Computed values

orthorhombic Nb6Co5Cu intermetallic (space group Immm, #71) by r²SCAN -> density of states within about 0.4 eV of the Fermi level 0.543 states/eV per atom, spin polarisation near the Fermi level 23.90 %, largest spin moment on one atom 1.667 μB
triclinic Ir4Pt6Ni2CuAu3 (space group P1, #1), 1.5 GPa by r2SCAN+SOC -> density of states within about 0.4 eV of the Fermi level 1.032 states/eV per atom
orthorhombic MnFe14Co intermetallic (space group Cmmm, #65), +1% strain along [100], no Poisson relaxation by PBEsol -> density of states within about 0.4 eV of the Fermi level 0.985 states/eV per atom, spin polarisation near the Fermi level 31.34 %, largest spin moment on one atom 2.312 μB, energy relative to the unstrained cell 1.048 meV/atom, uniaxial stress, positive in tension 3.125 GPa
monoclinic V2MoO8 (vanadium molybdenum oxide) (space group C2/m, #12), 6 GPa by LDA -> density of states within about 0.4 eV of the Fermi level 0.164 states/eV per atom
hexagonal W3ZrS8 (tungsten zirconium sulfide) (space group P-6m2, #187), keeping the W3VS8 lattice by rev-vdW-DF2 -> density of states within about 0.4 eV of the Fermi level 0.156 states/eV per atom
monoclinic Ta2Nb4As3Bi3 (space group Cm, #8) by PBEsol -> density of states within about 0.4 eV of the Fermi level 0.413 states/eV per atom
monoclinic Ge5Te7 (space group C2/m, #12) by r²SCAN (remark: doubtful) -> density of states within about 0.4 eV of the Fermi level 0.510 states/eV per atom
Ni8As2P (space group C2/m), -0.8% biaxial strain in the (001) plane by PBEsol -> density of states within about 0.4 eV of the Fermi level 0.567 states/eV per atom, energy relative to the unstrained cell 1.096 meV/atom, mean in-plane stress, positive in tension -1.986 GPa